According to SevenNet-l3i5 (machine-learned potential), Nb3GeO6 (P6322) (-0.8% biaxial strain in the (0001) plane) has a V/N of 13.7 Å3/atom.

At the PET-OMat-S (machine-learned potential) level, CuCo5 (P-6m2, No. 187) shows a V/N of 11.0 Å3/atom.